{"compound": "orthorhombic La₃InO₆", "space_group": "Cmc2₁", "method": "r2SCAN+rVV10", "modulus of rigidity [GPa]": 46, "Young modulus [GPa]": 122}
{"compound": "orthorhombic Ir₄B₃", "space_group": "Immm", "method": "r2SCAN meta-GGA", "modulus of rigidity [GPa]": 62, "Young modulus [GPa]": 175}